LaBiO3 (P21/c) was studied in r²SCAN, where its B_0 equals 54 GPa. Within PET-OMat-S (machine-learned potential), CeNiAl3Si (Cm) is found to have a B_0 of 91 GPa. Within PET-MAD-S 1.6 (machine-learned potential), Hf2V3W4 (Immm, no. 71) is found to have a B_0 of 170 GPa. Within SevenNet-0 (machine-learned potential), Ni9Ag2AuC3 (P-3m1) is found to have a B_0 of 179 GPa. Within PET-OMAD-S+D3(BJ) (machine-learned potential), Al2Si2P3Br3 (P31m, no. 157) is found to have a B_0 of 27 GPa. Cu3SnSb (P21/m, no. 11) was studied in r²SCAN, where its B_0 equals 95 GPa. Within PET-OMat-S (machine-learned potential), CuAg4Al4 (I4/mmm) is found to have a B_0 of 90 GPa. Within PET-OMAD-S (machine-learned potential), MgScAu2 (P63/mmc, no. 194) is found to have a B_0 of 105 GPa. Within PET-OMAD-S (machine-learned potential), Ti3Nb2Ru5 (P2/m, no. 10) is found to have a B_0 of 219 GPa. Within PBEsol, Ta2Ru (Fmmm, no. 69) is found to have a B_0 of 255 GPa. Ti3SnC (P4/mbm, no. 127) was studied in PET-MAD-S 1.6 (machine-learned potential) (remark: doubtful), where its B_0 equals 141 GPa. Fe4Pt2Pd3 (C2/m, no. 12) was studied in PBEsol, where its B_0 equals 212 GPa. RaCd2Sb2 (P-3m1, no. 164) was studied in PET-MAD-S 1.6 (machine-learned potential), where its B_0 equals 40 GPa. Ca2IrZn6 (P-3m1, no. 164) was studied in PET-OMat-S (machine-learned potential), where its B_0 equals 64 GPa. Mg4Cd2Y3Ag3 (Imm2, no. 44) was studied in r²SCAN, where its B_0 equals 60 GPa. Ta3Cu2AuZn6 (Cmmm) was studied in PBEsol, where its B_0 equals 156 GPa. Hf3ZrMo2Ge4 (Amm2, no. 38) was studied in PET-OMat-S (machine-learned potential), where its B_0 equals 154 GPa. Within r²SCAN, K4SrCd3Bi4 (I-42m, no. 121) is found to have a B_0 of 20 GPa. L12 TaIr3 was studied in r²SCAN, where its B_0 equals 352 GPa. Within EAM (force field), Ta5Mo4Co (P4/mmm) is found to have a B_0 of 205 GPa. Within PBEsol, Nb2VC2 (P4/mbm, no. 127) is found to have a B_0 of 293 GPa. Within PBEsol, TaW3Mo4Ru4Pt4 (Immm, no. 71) is found to have a B_0 of 312 GPa. Ag2HgSI2 (Cmc21) was studied in PET-OMat-S (machine-learned potential), where its B_0 equals 20 GPa. Within Stillinger-Weber (force field), Cd3ZnSTeSe2 (Amm2, no. 38) is found to have a B_0 of 58 GPa.